Simulation summary

When triclinic C15H16N2O2 (P-1) is calculated with r2SCAN+rVV10, the nearest neighbours (H–N) is 1.02 Å, the nearest neighbours (C–H) is 1.08 Å, the nearest neighbours (C–O) is 1.26 Å, the nearest neighbours (C–N) is 1.33 Å and the nearest neighbours (C–C) is 1.37 Å.